First-principles data

| Compound | Case | Theory | Remark | Result |
|---|---|---|---|---|
| loss of one F atom from adsorbed CCF₂ to the Ir(100) surface, leaving CCF* and F* | - | harmonic transition-state theory on r²SCAN+rVV10//rev-vdW-DF2 | the same calculation in rev-vdW-DF2 missed its lab check on barriers | log10 of the forward rate constant in s⁻¹ (200 °C) 5.3; log10 of the forward rate constant in s⁻¹ (300 °C) 6.6; log10 of the forward rate constant in s⁻¹ (400 °C) 7.5; log10 of the backward rate constant in s⁻¹ (300 °C, per site at unit coverages) 3.0 |
| the reaction CH3C(CH2)CH2* → CH3C(CH)CH2* + H* on Al/Cu-terminated η2-CuAl(001) (axes b < c < a) | - | harmonic transition-state theory on rev-vdW-DF2 | this method missed its lab check on barriers | log10 of the forward rate constant in s⁻¹ (200 °C) 0.9; log10 of the forward rate constant in s⁻¹ (300 °C) 3.0; log10 of the forward rate constant in s⁻¹ (400 °C) 4.6; log10 of the backward rate constant in s⁻¹ (300 °C, per site at unit coverages) 5.5 |
| the reaction Rh(CH2CHCH2)(CO)2* → Rh(CH2CHCH)(CO)2* + H* on Rh(211) precovered with 7.5 CO per nm² | 1.07 nm² cell | harmonic transition-state theory on rev-vdW-DF2 | this method missed its lab check on clean surfaces' barriers; the layer rearranges into a higher form than its reference, and a lower one may exist; the barrier may be too high, as the path starts above the reactants' lowest state; may be too fast, as any rise to the separated fragments isn't counted | log10 of the forward rate constant in s⁻¹ (200 °C) 5.0; log10 of the forward rate constant in s⁻¹ (300 °C) 6.4; log10 of the forward rate constant in s⁻¹ (400 °C) 7.3 |
| elementary step HCOOH* → CHOH* + O* on Ru(0001) precovered with 1.3 cyclopentadienyl groups per nm² | surface cell area 1.59 nm² | harmonic transition-state theory on optB88-vdW//rev-vdW-DF2 | the same calculation in rev-vdW-DF2 missed its lab check on clean surfaces' barriers | log10 of the forward rate constant in s⁻¹ (200 °C) 3.7; log10 of the forward rate constant in s⁻¹ (300 °C) 5.2; log10 of the forward rate constant in s⁻¹ (400 °C) 6.3 |